First-principles data

We ran MS1 on substitutional As on the Se site (As_Se) (site 1 of 2) in In4S3Se2Te (Cm) (sublattice concentration 1/6) (remark: doubtful: it includes the strain energy of another functional's geometry) and found that its ΔE_sub is 1.74 eV. When substitutional Cl on the Br site (Cl_Br) (next to 1 Mn) in Rb2MnBr4 (I4/mmm) (sublattice concentration 1/16) is calculated with PBEsol+DMFT, the largest long-lived d-shell local moment in the paramagnetic state is 4.853 μB and the maximum equal-time d-shell moment is 4.868 μB.